DFT results

Crystal & Theory & q$_{Hirshfeld}$(Mo) in product 1 [e] & Length of the newly formed Si–Cl bond in the second product [Å] & Mayer bond order between the newly bonded Si and Cl atoms in the second product & Hirshfeld atomic charge of Si in the second reaction product [e] \\
\hline
the gas-phase abstraction MoCp2Cl2 + SiH3 → MoCp2Cl + SiH3Cl & ωB97X-D3(BJ) & 0.41 & 2.05 & 1.13 & 0.34 \\